| Compound | Symmetry | Case | Functional | Remark | Result |
|---|---|---|---|---|---|
| (110) L21 Fe₂TiSi surface | - | non-spin-polarized | r2SCAN meta-GGA | - | surface energy σ 3.0 J/m2 |
| AgRhTe4 | P21/c | gap: HSE06 | r²SCAN, with independent particles | - | film thickness required to reach an optical density of 3 at 193 nm 55 nm; thin-film refractive index (n) at λ = 193 nm 1.56; film extinction coefficient at 193 nm 1.97 |
| (112) tetragonal Sr₂Pd₄P₃ surface | I4̄m2, #119 | - | r2SCAN meta-GGA | - | WF 3.9 eV |
| (022̄1) rhombohedral HoRh₃Ge₇ surface | R3̄c, #167 | - | r²SCAN+rVV10 | - | surface energy σ 1.5 J/m2 |
| cubic Ta₃GaC | Pm3̄m, #221 | - | r2SCAN meta-GGA | - | largest atomic magnetic moment 0.16 μ_B; saturation magnetic polarisation Js 0.20 T; Fermi-level spin polarization magnitude 4 %; energetic preference for ferromagnetism over the lowest-lying alternative ordering 10 meV per magnetic atom |
| monoclinic strontium metaniobate (SrNb₂O₆) | P2₁/c, #14 | - | r²SCANh | - | net magnetization 0.0 μ_B/atom |
| ZnPo | F-43m | temperature: 300, mass of: Zn, mass: 9.0 | Boltzmann equation in r²SCAN, with Zn's mass set to 9 | - | average lattice thermal conductivity at 300 K (BTE, r2SCAN) with the atomic mass of one element changed 15.53 W/(m K); maximum directional κL at 300 K from the r2SCAN phonon Boltzmann transport equation with one element's mass modified 15.53 W/(m K); κ_lat along the lowest-conductivity axis (T = 300 K, BTE, r²SCAN, mass of one atomic species changed) 15.53 W/(m K); lattice thermal conductivity anisotropy κ_max/κ_min at 300 K with one element's mass changed (BTE, r2SCAN) 1.00; mean phonon thermal conductivity of the isotopically pure crystal at 300 K from the Boltzmann transport equation in r2SCAN, with the mass of one element altered 15.54 W/(m K); mean relative phonon linewidth at 300 K (BTE, r2SCAN, one element's mass changed) 2.44 % |
| (100) tetragonal Nb₅Te₄ surface | I4/m, #87 | - | r2SCAN meta-GGA | perhaps lowered by a distortion | surface energy σ 0.4 J/m2 |
| NiAs-type titanium monoantimonide | P6₃/mmc, #194 | - | HSE06 with spin-orbit coupling | - | E_inv (HSE06, negative for inverted bands) -0.37 eV |
| orthorhombic Ca₃VN₃ | Cmcm, #63 | - | HSE06 hybrid DFT | - | theoretical band-gap energy 1.9 eV |
| rhombohedral AgAlGeO₄ | R3c, #161 | - | r²SCAN, for one domain at 0 K | - | absolute value of the piezoelectric charge constant d33 along the c axis 5.8 pC/N |
| monoclinic Sc₂GeTe₄ | C2/m, #12 | - | derived from AMSET without the carriers' screening of phonons (r²SCAN's bands fitted to HSE06's, with spin-orbit coupling), and from the phonons' Boltzmann equation (r²SCAN+rVV10) | - | peak n-type ZT at 300 K with the calculated lattice thermal conductivity 0.285 |
| (110) cubic ordered In₀.₇₅Ga₀.₂₅As surface | P4̄3m, #215 | - | r²SCAN+rVV10 | perhaps lowered by a distortion | surface energy σ 0.6 J/m2 |
| monoclinic Hg₂InBi₅ | Cm, #8 | - | r²SCAN+rVV10 | - | average volume per atom 30 Å^3/atom |
| tetragonal ordered In₀.₅Al₀.₅Sb | P4̄m2, #115 | - | r²SCAN+rVV10 | - | K0 52 GPa |
| In7AlAs8 | F-43m | - | r²SCAN+rVV10 | - | average volume per atom 27 Å^3/atom |
| Mn4RuAl5 | P4/m | (210) surface | r2SCAN meta-GGA | - | surface energy σ 1.9 J/m2 |
| TiFe14Al | Cmmm | (100) surface | r2SCAN meta-GGA | - | surface energy σ 2.4 J/m2 |
| rhombohedral Sc₂AsS | R3̄m, #166 | - | r2SCAN meta-GGA | - | shear modulus of elasticity 66 GPa; Young's modulus E 161 GPa |
| monoclinic Cu₂HgSnSeS₃ | Cm, #8 | temperature: 300 | HSE06 hybrid DFT | - | lattice thermal conductivity (LTC) along the highest-LTC direction, HSE06-BTE, 300 K 2.56 W/(m K); isotopically pure mean κL at 300 K (HSE06, BTE) 2.35 W/(m K); 4ph share of the total scattering rate of heat-carrying phonons at 300 K (HSE06 phonon BTE) 24.9 %; mean free path above which phonons carry half of the heat at 300 K (Boltzmann transport, HSE06) 134.3 nm; a-axis lattice thermal conductivity at 300 K (BTE, HSE06) 2.44 W/(m K); κph,b (300 K, HSE06 BTE) 2.56 W/(m K) |
| tetragonal Cr₂TeO₆ | P4₂/mnm, #136 | - | r²SCAN+U | without scattering by spins | lattice thermal conductivity along the a axis at 300 K from the Boltzmann transport equation with r2SCAN+U 38.51 W/(m K); r2SCAN+U phonon thermal conductivity in the b direction at 300 K from the Boltzmann transport equation 38.51 W/(m K); lattice thermal conductivity along the c axis at 300 K (BTE, r2SCAN+U) 51.20 W/(m K); r2SCAN+U Boltzmann-transport lattice thermal conductivity κl along the highest-κ direction at 300 K 51.20 W/(m K); directionally averaged isotopically pure lattice thermal conductivity κ_lat at 300 K from the Boltzmann transport equation with r²SCAN+U 44.41 W/(m K) |
| Nb₄SiC₃ MAX phase | - | - | anisotropic Eliashberg theory in r²SCAN | - | anisotropic Migdal–Eliashberg critical temperature Tc calculated with r²SCAN 11.0 K |
| ErPdIn | P-62m | - | r2SCAN meta-GGA | - | K0 100 GPa |
| tetragonal CaCu₂O₂ | I4₁/amd, #141 | - | r²SCAN+U+rVV10 | - | K0 98 GPa |
| orthorhombic In₂AlP₃ | Imm2, #44 | - | HSE06 hybrid DFT | - | theoretical band-gap energy 2.2 eV |
| triclinic V₂OF₅ | P1, #1 | - | HSE06 hybrid DFT | - | theoretical smallest direct band-gap energy Eg,dir 2.72 eV |
| (101̄) monoclinic ZrTa₅C₆ surface | C2/m, #12 | - | r2SCAN meta-GGA | - | WF 3.4 eV |
| MgTi5O11 | Cmc21 | - | r²SCAN, harmonic | - | max. phonon freq. (r2SCAN) 958 cm-1; wavenumber of the lowest-lying phonon that doubles the primitive unit cell at the r2SCAN level (negative for an unstable mode) 15.8 cm-1; first phonon band gap edge ratio from r2SCAN (upper/lower, 1 when there is no gap) 1 |
| AgGeSiP3 | Cm | - | r²SCANh | - | formation enthalpy -0.1 eV/atom |
| Sr4Nb2O9 | P21/c | - | HSEsol | - | average volume per atom 14 Å^3/atom |
| rhombohedral Ga₄SnS₈ | R3m, #160 | - | HSEsol | - | net magnetization 0.0 μ_B/atom |
| (201) tetragonal Ti₃Si surface | P4₂/n, #86 | - | DFT (PBEsol) | - | WF 3.7 eV |